Calculated properties

Formula  Space group  Method  Formation energy [eV per atom]  experiment
BeTi16V7O40 (beryllium titanium vanadium oxide)  P1, triclinic  r2SCAN+U  -3.05  -
Y4SbTe4  I4/m, tetragonal  r²SCAN  -1.55  -
vysotskite (PdS)  -  HSE06  -0.53  formation enthalpy -77 kJ/mol (tetragonal)
Ni3BeSi2 (nickel beryllium silicide)  P-3m1, trigonal  r²SCAN  -0.46  -
BiHf3Si3BO16  P-4m2, tetragonal  r2SCAN+rVV10  -3.00  -
CoRhAlGe2 (cobalt rhodium aluminum germanide)  P3m1, trigonal  r²SCAN  -0.33  -
ScAsS  P4/nmm, tetragonal  r²SCAN  -1.51  -
RbKBiNbO6  Pc  r²SCAN  -1.97  -